ωB97M-V//ωB97X-D3(BJ) run on gas-phase dissociative electron attachment e⁻ + GeMe3(NHMe) → GeMe3 + NHMe⁻ (remark: not checked against measurements) finished: thermochemical onset at 0 K = 3.09 eV